First-principles data

tetragonal VMgO2 [P4/mmm, tetragonal] by r2SCAN+U → net spin moment 0.00 μB/atom
RbZn2Sb2 [I4/mmm] by r2SCAN → net spin moment 0.00 μB/atom
monoclinic SbI [C2/m, monoclinic] by rev-vdW-DF2 → net spin moment 0.00 μB/atom
tetragonal Nb2ThSi2C [P4/mmm, tetragonal] by PBE → net spin moment 0.00 μB/atom
Cu2SiSe3 [Cc] by HSE06 → net spin moment 0.00 μB/atom
rhombohedral LiRbTeO3 [R3m, rhombohedral] by r2SCAN → net spin moment 0.00 μB/atom
cubic Pt6SrP2 [Pa-3, cubic] by r2SCAN → net spin moment 0.00 μB/atom
cubic MnY2H6 [Fm-3m, cubic] by r2SCAN → net spin moment 0.07 μB/atom
monoclinic NaGeNbO5 [P2_1/c, monoclinic] by r2SCAN+rVV10 → net spin moment 0.00 μB/atom
tetragonal SrBaO2 [I4_1/amd, tetragonal] by r2SCAN → net spin moment 0.00 μB/atom
tetragonal Pd2BiLiO4 [P4/nmm, tetragonal] by r2SCAN → net spin moment 0.00 μB/atom
rhombohedral SnAs2Te3I2 [R-3m, rhombohedral] by r2SCAN+rVV10 → net spin moment 0.00 μB/atom